Computed values

Q: What does DFT (r2SCAN) give for Ti replacing Ga at an edge-type threading dislocation with an a-type Burgers vector in gallium nitride (space group P6_3mc) (Burgers vector 1/3⟨11-20⟩, line along [0001], glide plane (1-100), core structure: 8 ring, one defect per 10.4 Å of line)?
A: The shortest bond length of Ti at the dislocation core in the +1 charge state is 1.84 Å, the Löwdin Q(Ti), core site, charge state +1 is 1.37 e, the distance of the lowest-energy site from the dislocation core centre, charge state +1 is 2.4 Å and the excess Voronoi volume, in the undecorated dislocation core, of the lowest-energy site for defect charge +1 is 10.7 %.